DFT results

CHOH* on Br-precovered Mo(110), 5.3 Br nm⁻², in-plane cell area 1.12 nm² by rev-vdW-DF2 (remark: the layer rearranges into a higher form than its reference, and a lower one may exist; an adsorbed state may be short-lived) => net Bader charge on the adsorbate -0.65 e, work function change on adsorption 0.05 eV, highest harmonic wavenumber of the adsorbate 3577 cm-1
CH₃CHC(O)CCHCHC on the (111) surface of iridium by rev-vdW-DF2 => net Bader charge on the adsorbate -0.77 e, work function change on adsorption (one adsorbate per 1.03 nm²) -0.88 eV, highest harmonic wavenumber of the adsorbate 3039 cm-1
SiMe2Cl2 adsorbed on amorphous SiO2 with 4.1 OH per nm², coverage 0.69 × 10¹⁴ cm⁻², molecular state by r²SCAN+rVV10 (remark: one small patch, and a learned potential made the glass; the surface is metastable, as it has a lower form) => net Bader charge on the adsorbate 0.03 e, vacuum level shift on adsorption -0.05 eV
Ta(NMe2)5 adsorbed on amorphous HfO2 with 6.7 OH per nm², coverage 0.84 × 10¹⁴ cm⁻², molecular state by r²SCAN+rVV10 (remark: one small patch, and a learned potential made the glass; a bond of the surface opens) => net Bader charge on the adsorbate 0.02 e, vacuum level shift on adsorption -0.46 eV
CH₃C(C)NH on the (111) surface of rhodium by rev-vdW-DF2 => net Bader charge on the adsorbate -0.34 e, work function change on adsorption (one adsorbate per 1.01 nm²) -1.10 eV, highest harmonic wavenumber of the adsorbate 3395 cm-1
CNC(CH₂)NC adsorbed on Ru(0001) with a precoverage of 3.9 CN nm⁻², in-plane cell area 1.02 nm² by rev-vdW-DF2 (remark: the layer rearranges into a higher form than its reference, and a lower one may exist) => net Bader charge on the adsorbate -1.13 e, work function change on adsorption 0.03 eV, highest harmonic wavenumber of the adsorbate 3113 cm-1
MoO2Cl2 adsorbed on GaN(0001), with NH2 on three in four of the top Ga atoms and NH3 on the rest, coverage 0.95 per nm², intact by r²SCAN+rVV10 (remark: the slab has an unscreened polarization field) => net Bader charge on the adsorbate -0.22 e, vacuum level shift on adsorption 1.25 eV
NbCl5 adsorbed on bare α-Al2O3(0001), coverage 0.73 per nm², intact by r²SCAN+rVV10 (remark: at best metastable, as a reacted form is lower in r2SCAN+rVV10) => net Bader charge on the adsorbate -0.50 e, vacuum level shift on adsorption 0.82 eV
RuCpEt(CO)2 adsorbed on bare Co(0001), coverage 0.68 × 10¹⁴ cm⁻², molecular state by r²SCAN+rVV10 (remark: the program warned about an electronic state) => net Bader charge on the adsorbate -1.02 e, work function change on adsorption -0.90 eV, magnitude of the adsorbate's Hirshfeld spin moment 0.26 μB
N(CH3)2 adsorbed on Al-terminated γ-TiAl(110) by rev-vdW-DF2 => net Bader charge on the adsorbate -0.94 e, work function change on adsorption (one adsorbate per 1.37 nm²) -0.36 eV, highest harmonic wavenumber of the adsorbate 3009 cm-1
MoBr adsorbed on the (110) facet of Mo₅Si₃ with Si as the terminating layer by rev-vdW-DF2 => net Bader charge on the adsorbate -0.29 e, work function change on adsorption (one adsorbate per 1.01 nm²) -0.38 eV, highest harmonic wavenumber of the adsorbate 214 cm-1
ZrCl4 adsorbed on Si(100)-(2×1), with one NH2 and one H on each dimer, and every NH2 on the same side of the row, coverage 0.85 per nm², intact by r²SCAN+rVV10 => net Bader charge on the adsorbate -0.16 e, vacuum level shift on adsorption 1.38 eV